Crystal & Space group & Case & Theory & Remark & Work function [eV] \\
\hline
MoReS$_{3}$Se & Cm & nanosheet, N = 2 layers & HSE06+D3(BJ) & doubtful & 4.24 \\